* Al₄Sb₂AsP (P-42m): PBEsol (remark: doubtful: it includes the strain energy of another functional's geometry) energy of mixing from Al4Sb3P and Al4As3P in the P-43m structure 19.18 meV/atom